Computed values

[RPBE on r²SCAN geometries] NiAl (Pm-3m), dissolved Nb, rich limits set by the pure elements or spontaneous vacancies, ignoring other compounds (remark: the same calculation in r2SCAN missed its lab check; this route is in doubt): equilibrium activation energy Q for diffusion via Ni vacancies in the Ni-rich limit, measured from its lowest-energy site = 5.57 eV, equilibrium activation energy Q for diffusion via Al vacancies in the Ni-rich limit, measured from its lowest-energy site = 2.30 eV, equilibrium activation energy Q for diffusion via Ni vacancies in the Al-rich limit, measured from its lowest-energy site = 2.45 eV, equilibrium activation energy Q for diffusion via Al vacancies in the Al-rich limit, measured from its lowest-energy site = 3.34 eV
[optB86b-vdW on r²SCAN geometries] dinickel silicide (Pnma), Ga solute, chemical potentials bounded by the elemental phases or spontaneous vacancy formation, competing compounds not considered (remark: the same calculation in r2SCAN missed its lab check): equilibrium activation energy Q for diffusion via Ni vacancies in the Ni-rich limit, measured from its lowest-energy site = 4.93 eV, equilibrium activation energy Q for diffusion via Ni vacancies in the Si-rich limit, measured from its lowest-energy site = 1.71 eV